Calculations on HgZnSe<sub>2</sub> [I-42d] with AMSET without the carriers' screening of phonons (r²SCAN's bands fitted to HSE06's, with spin-orbit coupling) yield a polar optical phonon (POP) fraction of intrinsic electron scattering at 900 K of 97 %, an AMSET n-type PF_best/PF_worst at 900 K and the optimal doping for the best axis of 1.1, a maximum n-type power factor along the best axis at 900 K (AMSET) of 4.0 μW/(cm K²), an electron conductivity σ<sub>n</sub> at 900 K (10¹⁹ electrons/cm³, AMSET) of 172 S/cm and an AMSET-calculated mobility at 900 K for an electron concentration of 10¹⁹ cm⁻³ of 107 cm² V⁻¹ s⁻¹.
Calculations on Ag2InAlTe4 [I-4] (temperature: 900, bands: hse06, carriers: electrons, doping: 19) with AMSET without the carriers' screening of phonons (r²SCAN's bands fitted to HSE06's, with spin-orbit coupling) yield a polar optical phonon (POP) fraction of intrinsic electron scattering at 900 K of 90 %, a polar optical phonon scattering rate of electrons in the pure crystal at 900 K of 66.4 per ps and a Seebeck coefficient calculated with AMSET at 900 K and an electron concentration of 10¹⁹ cm⁻³ of -197 uV/K.
Calculations on AgScTe2 [C2/m] with AMSET without the carriers' screening of phonons (r²SCAN's bands fitted to HSE06's, with spin-orbit coupling) yield a polar optical phonon (POP) fraction of intrinsic electron scattering at 900 K of 96 %, an AMSET n-type PF_best/PF_worst at 900 K and the optimal doping for the best axis of 3.8, a maximum n-type power factor along the best axis at 900 K (AMSET) of 29.2 μW/(cm K²), an electron conductivity σ<sub>n</sub> at 900 K (10¹⁹ electrons/cm³, AMSET) of 15 S/cm and an AMSET-calculated mobility at 900 K for an electron concentration of 10¹⁹ cm⁻³ of 9 cm² V⁻¹ s⁻¹.
Calculations on Tl<sub>2</sub>Ni<sub>2</sub>O<sub>7</sub> [C2] with AMSET without the carriers' screening of phonons (r²SCAN's bands fitted to HSE06's, with spin-orbit coupling) yield a polar optical phonon (POP) fraction of intrinsic electron scattering at 900 K of 92 %, an AMSET n-type PF_best/PF_worst at 900 K and the optimal doping for the best axis of 2.1, a maximum n-type power factor along the best axis at 900 K (AMSET) of 6.7 μW/(cm K²), an electron conductivity σ<sub>n</sub> at 900 K (10¹⁹ electrons/cm³, AMSET) of 2 S/cm and an AMSET-calculated mobility at 900 K for an electron concentration of 10¹⁹ cm⁻³ of 1 cm² V⁻¹ s⁻¹.
With AMSET without the carriers' screening of phonons (r²SCAN's bands fitted to HSE06's, with spin-orbit coupling), we obtain for Zn4SbTe2I [I-42m] (temperature: 900, bands: hse06, carriers: electrons, doping: 19) a polar optical phonon (POP) fraction of intrinsic electron scattering at 900 K of 92 %, a polar optical phonon scattering rate of electrons in the pure crystal at 900 K of 111.6 per ps, an electron conductivity σ<sub>n</sub> at 900 K (10¹⁹ electrons/cm³, AMSET) of 118 S/cm and a Seebeck coefficient calculated with AMSET at 900 K and an electron concentration of 10¹⁹ cm⁻³ of -199 uV/K.
Calculations on CdAs2 [I4122] (temperature: 900, bands: hse06, carriers: electrons, doping: 19) with AMSET without the carriers' screening of phonons (r²SCAN's bands fitted to HSE06's, with spin-orbit coupling) yield a polar optical phonon (POP) fraction of intrinsic electron scattering at 900 K of 83 %, a polar optical phonon scattering rate of electrons in the pure crystal at 900 K of 93.8 per ps, an electron conductivity σ<sub>n</sub> at 900 K (10¹⁹ electrons/cm³, AMSET) of 105 S/cm and a Seebeck coefficient calculated with AMSET at 900 K and an electron concentration of 10¹⁹ cm⁻³ of -328 uV/K.
Calculations on silver gallate (AgGaO<sub>2</sub>) [Pna2<sub>1</sub>] with AMSET without the carriers' screening of phonons (r²SCAN's bands fitted to HSE06's, with spin-orbit coupling) yield a polar optical phonon (POP) fraction of intrinsic electron scattering at 900 K of 97 %, an AMSET n-type PF_best/PF_worst at 900 K and the optimal doping for the best axis of 1.2, a maximum n-type power factor along the best axis at 900 K (AMSET) of 3.4 μW/(cm K²), an electron conductivity σ<sub>n</sub> at 900 K (10¹⁹ electrons/cm³, AMSET) of 26 S/cm and an AMSET-calculated mobility at 900 K for an electron concentration of 10¹⁹ cm⁻³ of 16 cm² V⁻¹ s⁻¹.